DFT-LDA gives chalcopyrite AgAlSe2 [I-42d] an E_f of -0.57 eV atom⁻¹.
DFT (PBEsol) gives orthorhombic Mg12Ag2AlGa [#65] (+1% biaxial strain in the (001) plane) a maximum distance from Al to its first-shell neighbors of 3.243 angstrom and a strain perpendicular to the (001) plane of -1.555 %.
PBE0 gives rhombohedral Pb4GeSe3Te2 [#166] (on the lattice of Pb4SnSe3Te2) a theoretical lowest direct band-gap energy E_dir of 1.346 eV.
PBEsol+SOC predicts that MnAl4 [I4/m] has a total magnetic moment per atom of 0.26 μ_B/atom.